{"formula": "BiTeF", "sg": "P3m1", "xc": "r2SCANh", "theoretical band gap Eg [eV]": 1.73}